Simulation summary

crystal	theory	remark	result
rhombohedral BiFeO3(11-20) contacted by L12 ScRh3(110)	r2SCAN+rVV10 with HSE06 band edges	this method failed a lab check: a barrier's change between two metals on one substrate	electron barrier 1.35 eV; hole barrier 2.03 eV
tetragonal Ca2ZnN2(001)/hexagonal InN(10-10) heterojunction	r2SCAN+rVV10 with HSE06 band edges	-	valence offset (film less substrate) 0.98 eV; conduction offset (film less substrate) 1.89 eV
Ni2Ga3/AlN(10-10) stack	r²SCAN	-	interface energy 2.36 J/m²
tetragonal TaAs(103) grown on rhombohedral Sb2Te3(0001)	r2SCAN+rVV10	this method failed a lab check: work of separation	work of separation 0.47 J/m²
Lu3Si5/Si(110) stack, with Sn segregation	r²SCAN	-	interface energy 0.76 J/m²
cubic SrO(100) grown on tetragonal CuGaS2(110)	r2SCAN+rVV10	-	work of separation 0.80 J/m²; shortest distance across 1.90 Å; interface dipole -3.14 eV
Sb2Te3/MgPSe3 van der Waals heterostructure	r2SCAN+rVV10 with HSE06 band edges	this method failed a lab check: barrier for holes	hole barrier from the lower sheet into the upper -1.435 eV
tetragonal InGaSb2(100) [zincblende (110)] grown on orthorhombic PbBr2(100)	r2SCAN+rVV10	-	work of separation 0.49 J/m²; shortest distance across 2.50 Å; interface dipole -0.51 eV